First-principles data

Zn2TeS (space group I-42d), temperature: 600, bands: hse06, carriers: electrons, doping: 19 by r²SCAN's bands fitted to HSE06's (with spin-orbit coupling) => input bandgap (HSE06+SOC) 2.46 eV
ZnAlON (space group P3m1) by evGW0 => computed energy gap 4.75 eV
BaAg2GeS4 (space group P3121) by AMSET without the carriers' screening of phonons (r²SCAN's bands fitted to HSE06's, with spin-orbit coupling) => μh (AMSET, 900 K) 4 cm²/(V s), AMSET power factor S²σ at optimal hole doping at 900 K 1.4 μW/(cm K²), Seebeck coefficient calculated with AMSET at 900 K and a hole concentration of 10¹⁹ cm⁻³ 366 μV/K, dimensionless figure of merit at 900 K, optimized over hole concentration, for an assumed phonon thermal conductivity 0.12, AMSET-calculated p-type mobility at 900 K along the axis with the second-highest mobility 4 cm²/(V s), polar optical phonon scattering rate of holes in the pure crystal at 900 K 475.0 per ps
Pd13Te3 (space group Fd-3m) by r²SCAN, from the optical spectrum => conduction-electron plasma energy 3.68 eV
Sb5Se (space group Imm2) by r²SCAN+rVV10 => formation enthalpy 0.01 eV per atom
BaCu3O4 (space group Pm-3n) by r²SCAN+U => site magnetic moment (max.) 0.56 Bohr magnetons, magnetic polarization J 0.00 T, E(lowest non-FM order) − E(FM) -59 meV per magnetic atom
AgPS (space group Pnma), gap: HSE06, wavelength: 589, thickness: 500 by r²SCAN with independent particles and HSE06's gap, where absorption reaches 1 per μm (remark: by direct transitions alone, 0.26 eV above the indirect gap) => optical absorption edge taken at α = 1 μm⁻¹ 1.14 eV
1T-zirconium(IV) telluride by r²SCAN+rVV10 => bulk modulus 27 GPa